DFT results

We ran r2SCAN on an O atom (bonded to 1 In, 1 Ga and 2 Zn; 2.79 Å from the defect) at an O vacancy holding one H (charge +1; as H on metal; the missing O was bonded to 1 In and 2 Ga; nearest metals Ga at 1.9 Å, Ga at 2.1 Å, In at 2.3 Å, Zn at 2.8 Å and Zn at 3.1 Å) in amorphous InGaZnO4 (a-InGaZnO4) (remark: such values missed their lab check; a learned potential made the glass; includes a lasting rearrangement of the glass) and found that its ¹⁷O NMR quadrupolar coupling parameter C_Q is -2.07 MHz and its η (EFG) is 0.40.

We ran HSE06 on r2SCAN geometries on an O atom (bonded to 4 Ga; 2.96 Å from the defect) at interstitial H (charge -1; as a hydroxyl; nearest metals Ga at 2.4 Å, Ga at 2.4 Å, Ga at 2.5 Å, Ga at 2.8 Å and Ga at 3.2 Å) in amorphous Ga2O3 (a-Ga2O3) (remark: such values missed their lab check; a learned potential made the glass; metals trap two of the electrons, and in HSE06 such forms are almost never as stable as charge +1; includes a lasting rearrangement of the glass) and found that its ¹⁷O NMR quadrupolar coupling parameter C_Q is -2.35 MHz.